When a neutral Al interstitial in Ga2AlN3 (Cm) (36-atom cell, from the pure elements) is calculated with PET-OMat-S (machine-learned potential), the defect formation enthalpy ΔHf is 6.36 eV.
We ran PBEsol on a neutral Nb-site vacancy (V_Nb) in sulvanite Cu₃NbS₄ (32-atom cell, from the pure elements) and found that its defect formation enthalpy ΔHf is 5.84 eV.
We ran LDA on a neutral O self-interstitial (Oᵢ) in BaTiO₃ (Pm, monoclinic) (under -1% of biaxial strain in the (001) plane, 30-atom cell, from the pure elements) (remark: doubtful: it includes the strain energy of another functional's geometry) and found that its defect formation enthalpy ΔHf is 1.11 eV.
When a neutral C interstitial in TiVC2 (R-3m) (28-atom cell, from the pure elements) is calculated with LDA (remark: doubtful: it includes the strain energy of another functional's geometry), the defect formation enthalpy ΔHf is 2.54 eV.
We ran MACE-MPA-0 (machine-learned potential) on a neutral O interstitial in 2H-NbSe2 (P63/mmc) (24-atom cell, Nb-rich) (remark: doubtful: it includes the strain energy of another functional's geometry) and found that its defect formation enthalpy ΔHf is -0.77 eV.
We ran PET-OMat-S+D3(BJ) (machine-learned potential) on neutral Li at an interstitial site (Liᵢ) in Sc₇InN₈ (C2/m, monoclinic) (32-atom cell, from the pure elements) and found that its defect formation enthalpy ΔHf is 2.32 eV.
When neutral H at an interstitial site (Hᵢ) in Ti₆GaBSb (P6̄, hexagonal) (27-atom cell, from the pure elements) is calculated with PBE, the defect formation enthalpy ΔHf is -0.66 eV.
We ran PBEsol on a neutral Na-site vacancy (V_Na) in Na₆O₂BrCl (Fm3̄m, cubic) (40-atom cell, from the pure elements) and found that its defect formation enthalpy ΔHf is 2.83 eV.